DFT results

rSCAN run on trigonal ordered HfS0.25Se1.75 (P3m1, No. 156) finished: calculated E_g^dir = 1.509 eV